Simulation summary

Crystal & Symmetry & System & Functional & Result \\
\hline
BaHfCl6 & P42/m & - & r²SCAN+rVV10 & density 3.56 g/cm³; energy above competing phases 17 meV/atom; cohesive energy 4.60 eV/atom \\
SrAs3 & C2/m & - & r²SCAN+rVV10, harmonic & lowest optical phonon at Γ (negative if imaginary) by r2SCAN 50 cm⁻¹; highest phonon at Γ without the LO shift by r2SCAN 251 cm⁻¹; lowest phonon among the waves that double the cell (negative if imaginary) by r2SCAN 40 cm⁻¹; most imaginary phonon (negative, or 0 if there is none) by r2SCAN 0 cm⁻¹; top of the phonon spectrum by r2SCAN 251 cm⁻¹; mean phonon frequency by r2SCAN 143 cm⁻¹ \\
KTl5S3 & No. 12 & - & r²SCAN+rVV10 & net moment 0.00 μB per atom \\
Hf3Te2 & No. 139 & - & r²SCAN+rVV10 & volume 24.8 Å³ per atom \\
Ta5WTe2 & No. 99 & compare: mixture & RPBE against the same mixture & energy in RPBE above the mixture of its competing phases 39 meV per atom \\
LiMg2MnH6 & No. 225 & - & r²SCAN & volume 7.3 Å³ per atom \\
lead(IV) sulfide & No. 140 & - & r²SCAN+rVV10 & energy of formation -0.42 eV per atom \\
CsCa4Bi3 & No. 123 & - & r²SCAN+rVV10 & energy of formation -0.88 eV per atom \\
ilmenite-type TlSbO3 & R-3 & - & G0W0 with spin-orbit coupling & calculated band gap 4.09 eV \\
Ac3ThPSe5 & Pmn21 & - & HSE06 & calculated band gap 1.05 eV \\
LiLuO2 & No. 227 & - & r²SCAN & density 7.48 g/cm³; energy above competing phases 93 meV/atom; cohesive energy 5.95 eV/atom \\
NaRh4As2Te & No. 123 & - & r²SCAN & net moment 0.00 μB per atom \\
Rb2K2NiH4 & No. 139 & - & r²SCAN+rVV10 & calculated band gap 0.18 eV \\
HoAu3 & No. 194 & - & r²SCAN & energy of formation -0.75 eV per atom \\
Li3Ni4SnO8 & No. 12 & - & r²SCAN & density 5.70 g/cm³; energy above competing phases 22 meV/atom; cohesive energy 4.66 eV/atom; states at Fermi level 0.22 per eV per atom \\
SrCdBiH & No. 156 & - & HSE06 & calculated least direct gap 1.01 eV \\